Simulation summary

crystal  theory  remark  migration barrier of the pair of substitutional Ti and a vacancy on Ir sites (along [-111]) [eV]  migration barrier of the pair of substitutional Ti and a vacancy on Ir sites (along [1-45]) [eV]
Ti diffusion along the Σ7(321)[-111] STGB in fcc Ir  RPBE  the same calculation in r2SCAN missed its lab check  1.44  1.56